Calculated properties

α-cristobalite SiO2(101) with 4.9 single silanols per nm², reaction Mg-O-H* + SiMe3(NMe2) → Mg-O-SiMe3* + HNMe2 (next cycle's ligand exchange; following O-H* + MgCp2 → O-Mg(C5H5)* + CpH and then O-Mg(C5H5)* + H2O → O-Mg(OH)* + CpH; the grafted Mg is bonded to two O and one OH of the surface), 1.63 nm² cell | HSE06-D3(BJ)//r2SCAN+rVV10 (remark: r2SCAN+rVV10 missed its lab check on barriers; a higher saddle may lie on the way; the reference surface relaxed to a lower form; the saddle covers only part of the step; the starting fragment isn't quite the equation's) | activation barrier (from the adsorbed state): 0.64 eV | transition-state energy (relative to the separated reactants): -0.42 eV